With r²SCAN+U+rVV10, we obtain for Rb2LiTiCl6 [C2/m] a mean Bader charge (Rb) of 0.89 e, a mean Bader charge (Li) of 0.90 e, a mean Bader charge (Ti) of 1.91 e and a mean Bader charge (Cl) of -0.76 e.
With r²SCAN+rVV10, we obtain for orthorhombic MgPo2Tl2 [Ibam] a mean Bader charge (Mg) of 1.55 e, a mean Bader charge (Tl) of 0.36 e and a mean Bader charge (Po) of -1.14 e.
Calculations on tetragonal CuO4P [I-4] with DFT-r2SCAN yield a mean Bader charge (Cu) of 1.42 e, a mean Bader charge (P) of 3.86 e and a mean Bader charge (O) of -1.32 e.
Calculations on 2H-AuAlO2 [P63/mmc] with DFT-r2SCAN yield a mean Bader charge (Au) of 0.44 e, a mean Bader charge (Al) of 2.58 e and a mean Bader charge (O) of -1.51 e.
Calculations on orthorhombic Al3Ba4Si [Pmm2] with DFT-r2SCAN yield a mean Bader charge (Ba) of 1.11 e, a mean Bader charge (Al) of -0.79 e and a mean Bader charge (Si) of -2.06 e.
Calculations on La2Ir5Ga2 [R-3m] with DFT-r2SCAN yield a mean Bader charge (La) of 1.58 e, a mean Bader charge (Ir) of -0.84 e and a mean Bader charge (Ga) of 0.52 e.
With r²SCAN+U, we obtain for monoclinic CrF7Y [P2_1/c] a mean Bader charge (Y) of 2.45 e, a mean Bader charge (Cr) of 2.37 e and a mean Bader charge (F) of -0.69 e.
Calculations on orthorhombic CClNPbS [Pnma] with DFT-r2SCAN yield a mean Bader charge (Pb) of 1.36 e, a mean Bader charge (C) of 0.56 e, a mean Bader charge (N) of -1.41 e, a mean Bader charge (S) of 0.16 e and a mean Bader charge (Cl) of -0.67 e.
With DFT-r2SCAN, we obtain for orthorhombic Co3CuLa4 [Pmm2] a mean Bader charge (La) of 1.02 e, a mean Bader charge (Co) of -1.03 e and a mean Bader charge (Cu) of -0.98 e.
Calculations on B2 PdCu [Pm-3m] with DFT-r2SCAN yield a mean Bader charge (Pd) of -0.26 e and a mean Bader charge (Cu) of 0.26 e.
With r²SCAN+rVV10, we obtain for tetragonal BaCoP [P4/nmm] a mean Bader charge (Ba) of 0.91 e, a mean Bader charge (Co) of 0.11 e and a mean Bader charge (P) of -1.02 e.
Calculations on orthorhombic Al10Rh2Sr [Cmcm] with DFT-r2SCAN yield a mean Bader charge (Sr) of 1.22 e, a mean Bader charge (Rh) of -4.23 e and a mean Bader charge (Al) of 0.72 e.
Calculations on szaibelyite (B2H2Mg2O6) with DFT-r2SCAN yield a mean Bader charge (Mg) of 1.77 e, a mean Bader charge (H) of 0.62 e, a mean Bader charge (B) of 2.42 e and a mean Bader charge (O) of -1.60 e.
With DFT-r2SCAN, we obtain for tetragonal AgGa3Y [I4mm] a mean Bader charge (Y) of 1.68 e, a mean Bader charge (Ag) of -0.88 e and a mean Bader charge (Ga) of -0.27 e.
With r²SCAN+rVV10, we obtain for monoclinic C7H15N3O5 [P2_1] a mean Bader charge (C) of 0.84 e, a mean Bader charge (H) of 0.29 e, a mean Bader charge (O) of -1.27 e and a mean Bader charge (N) of -1.27 e.
Calculations on C8H4Cl2CuN2S4 [C2/m] with r²SCAN+rVV10 yield a mean Bader charge (Cu) of 1.01 e, a mean Bader charge (C) of 0.12 e, a mean Bader charge (N) of -1.29 e, a mean Bader charge (H) of 0.17 e, a mean Bader charge (S) of 0.31 e and a mean Bader charge (Cl) of -0.64 e.
With DFT-r2SCAN, we obtain for orthorhombic P [Imma] a mean Bader charge (P) of 0.00 e.
With DFT-r2SCAN, we obtain for orthorhombic Ag3Ba2Ga5 [Ibam] a mean Bader charge (Ba) of 1.25 e, a mean Bader charge (Ag) of -0.55 e and a mean Bader charge (Ga) of -0.17 e.
With r²SCAN+rVV10, we obtain for monoclinic In3S6Sb [P2_1/m] a mean Bader charge (In) of 1.40 e, a mean Bader charge (Sb) of 1.33 e and a mean Bader charge (S) of -0.92 e.
With r²SCAN+U, we obtain for Ni3OF5 [Pmn21] a mean Bader charge (Ni) of 1.52 e, a mean Bader charge (O) of -0.79 e and a mean Bader charge (F) of -0.75 e.
Calculations on monoclinic C2H5NS [P2_1/c] with r²SCAN+rVV10 yield a mean Bader charge (C) of 0.15 e, a mean Bader charge (H) of 0.22 e, a mean Bader charge (N) of -1.31 e and a mean Bader charge (S) of -0.11 e.
With DFT-r2SCAN, we obtain for Ba2ReH7 [Fmm2] a mean Bader charge (Ba) of 1.46 e, a mean Bader charge (Re) of 0.60 e and a mean Bader charge (H) of -0.50 e.
With DFT-r2SCAN, we obtain for triclinic Au4Pd7Sc [P-1] a mean Bader charge (Sc) of 1.69 e, a mean Bader charge (Pd) of -0.14 e and a mean Bader charge (Au) of -0.18 e.
With DFT-r2SCAN, we obtain for tetragonal AuHfNbTi [P4mm] a mean Bader charge (Hf) of 1.05 e, a mean Bader charge (Ti) of 1.02 e, a mean Bader charge (Nb) of -0.51 e and a mean Bader charge (Au) of -1.56 e.
With r²SCAN+U+rVV10, we obtain for KCoBr4 [Fddd] a mean Bader charge (K) of 0.86 e, a mean Bader charge (Co) of 1.19 e and a mean Bader charge (Br) of -0.51 e.
With r²SCAN+rVV10, we obtain for monoclinic Ba2HPPd [P2_1/m] a mean Bader charge (Ba) of 1.27 e, a mean Bader charge (Pd) of -0.56 e, a mean Bader charge (P) of -1.42 e and a mean Bader charge (H) of -0.55 e.
Calculations on rhombohedral AsBa2PPd6 [R-3m] with DFT-r2SCAN yield a mean Bader charge (Ba) of 1.33 e, a mean Bader charge (Pd) of -0.36 e, a mean Bader charge (As) of -0.31 e and a mean Bader charge (P) of -0.19 e.
With DFT-r2SCAN, we obtain for orthorhombic Au4GaHf [Cmmm] a mean Bader charge (Hf) of 1.91 e, a mean Bader charge (Au) of -0.65 e and a mean Bader charge (Ga) of 0.69 e.
With DFT-r2SCAN, we obtain for monoclinic Ac2MgO6Rh [P2_1/c] a mean Bader charge (Mg) of 1.76 e, a mean Bader charge (Rh) of 1.58 e, a mean Bader charge (Ac) of 2.28 e and a mean Bader charge (O) of -1.32 e.
With r²SCAN+rVV10, we obtain for orthorhombic CsNiPuS3 [Cmcm] a mean Bader charge (Cs) of 0.81 e, a mean Bader charge (Ni) of 0.54 e, a mean Bader charge (Pu) of 1.85 e and a mean Bader charge (S) of -1.07 e.
With DFT-r2SCAN, we obtain for hexagonal Ga2Mg3Pt3 [P6_3/mcm] a mean Bader charge (Mg) of 1.57 e, a mean Bader charge (Pt) of -1.95 e and a mean Bader charge (Ga) of 0.58 e.
With r²SCAN+rVV10, we obtain for cubic AlGa7Sb8 [F-43m] a mean Bader charge (Ga) of 0.37 e, a mean Bader charge (Al) of 1.81 e and a mean Bader charge (Sb) of -0.55 e.